We ran PBEsol+D3(BJ) on CaMg2P2 (P-3m1) (uniaxial strain ε = -1.2% along [0001]) and found that its volume is 20.4 Å³ per atom.